Q: What does PBEsol give for Ba2SrCu3O6 (space group C2/m, no. 12) ((100)-plane biaxial strain: +2.4%)?
A: The mean atomic volume is 14.6 A^3/atom.

Task: estimate the PBEsol result for V2Pt3Zn (space group P4/mmm, no. 123) (uniaxially strained by +0.75% along [001]).
Answer: mean atomic volume 13.9 A^3/atom